Formula & Case & Method & Remark & Bader charge of the reacting O atom at the transition state [e] & Bader charge of the reacting Si atom at the transition state [e] & Bader charge of the reacting Hf atom at the transition state [e] & Bader charge of the reacting N atom at the transition state [e] \\
\hline
amorphous SiO$_2$ with 4.1 OH per 100 Å² of surface & reaction O-[C4H12NSi]* + Hf(NEtMe)4 → O-Hf(NEtMe)3* + [C4H12NSi]NEtMe (Hf(NEtMe)4 = tetrakis(ethylmethylamido)hafnium) at a full inhibitor layer of bis(dimethylamino)dimethylsilane (bound by SiMe2(NMe2)2 + H* → SiC4H12N* + C2H7N; 2.1 per nm²), 1.45 nm² periodic slab model & r²SCAN+rVV10 & an unconfirmed saddle; one patch of a glass that a learned potential made; the slab has a lower form & -1.68 & 3.04 & 2.39 & -1.23 \\